Computed values

Q: What does PBEsol+DMFT give for Co$_2$CrGa [I4/mmm]?
A: The calculated E$_g$ is 0.00 eV.

Q: What does BEEF-vdW give for IrNi [Pmmn]?
A: The calculated E$_g$ is 0.00 eV.

Task: estimate the r2SCAN0 result for Cl$_6$MgRbSb [P312].
Answer: calculated E$_g$ 5.24 eV

Q: What does DFT-r2SCAN give for ordered Hf$_{0.5}$Zr$_{0.5}$Mo [Fm$\bar{3}$m]?
A: The calculated E$_g$ is 0.00 eV.

Task: estimate the HSE06+D3(BJ) result for HfPtS3Se [P3m1].
Answer: calculated E$_g$ 0.76 eV

Task: estimate the HSE06+D3(BJ) result for O$_4$S$_2$Ti$_3$ [C2/m].
Answer: calculated E$_g$ 2.21 eV

Q: What does DFT-r2SCAN give for ordered ScAs$_{0.75}$Sb$_{0.25}$ [Cmmm]?
A: The calculated E$_g$ is 0.00 eV.

Q: What does SCAN+rVV10 give for CaAgGaAl2 [I4mm]?
A: The calculated E$_g$ is 0.00 eV.

Task: estimate the HISS result for CuLa$_3$Se$_7$Sn [P6$_3$] (+2.4% biaxial strain in the (0001) plane, other dimensions held).
Answer: calculated E$_g$ 2.69 eV

In experiments on C (diamond) at ambient pressure, the band gap is 5.5 eV (indirect, CVD diamond, EELS).
Task: estimate the r2SCAN+rVV10 result for rhombohedral graphite (C) [R$\bar{3}$m] (at 4 GPa).
Answer: calculated E$_g$ 0.00 eV

Task: estimate the AM05+SOC result for TiCrNiAl [F-43m] (-1.2% uniaxial strain along [001]).
Answer: calculated E$_g$ 0.00 eV

Task: estimate the mBEEF result for Cu$_4$Sn [I4/m] (+1.6% biaxial strain in the (001) plane).
Answer: calculated E$_g$ 0.00 eV